reaction SiHCl₃* → SiCl₃* + H* on Si-terminated MnP-type RhSi(011) (axes b < a < c) precovered with 12.6 Si per nm², 1.58 nm² cell / rev-vdW-DF2 (remark: the search may have missed a lower arrangement of the layer) / Si–H distance in the transition state, breaking bond 1.60 Å / abs(ν_imag) at the TS, rigid slab 109 cm⁻¹ / total net Bader charge of the adsorbed species in the TS geometry -0.31 e / ZPE difference between transition state and initial state -0.07 eV
dissociation of SiH₃Cl* into SiH₂Cl* and H* on the Si-terminated Mo₃Si(110) surface precovered with 8.9 Si atoms/nm², 1.35 nm² cell / rev-vdW-DF2 / Si–H distance in the transition state, breaking bond 1.74 Å / abs(ν_imag) at the TS, rigid slab 130 cm⁻¹ / total net Bader charge of the adsorbed species in the TS geometry -0.29 e / ZPE difference between transition state and initial state -0.08 eV
dissociation of adsorbed SiHCl₂ into adsorbed SiCl₂ and H on Ni/Si-terminated NiSi(010) (b < a < c setting) / rev-vdW-DF2 / Si–H distance in the transition state, breaking bond 2.17 Å / abs(ν_imag) at the TS, rigid slab 292 cm⁻¹ / total net Bader charge of the adsorbed species in the TS geometry -0.78 e / ZPE difference between transition state and initial state -0.06 eV